First-principles data

DFT (PBEsol) gives Ga substituting for Si (site 1 of 4) in TiNbSi4 (Pmma) (6.25% Ga) (remark: doubtful: the average over energy may be far from the value at the Fermi level itself, and can even change the other way) an electronic density of states near the Fermi level (within about 0.4 eV) of 0.335 states/eV per atom.

DFT (PBEsol) gives CsKB6H6 (F-43m, #216) a longitudinal sound speed in the polycrystalline material of 3.269 km s⁻¹, a v_t (polycrystal) of 1.643 km s⁻¹ and a Debye temperature from elastic constants of 229.9 K.

DFT (PBE) predicts that cubic antiperovskite Ca3GeO (Pm-3m, #221) has a bulk modulus B of 57 GPa.

HSE06@PBE gives β-Sn3N4 (P63/m) a calculated VBM–CBM gap of 1.4 eV. In experiments on Sn3N4 (γ, spinel, Fd-3m), the band gap is 1.55 eV.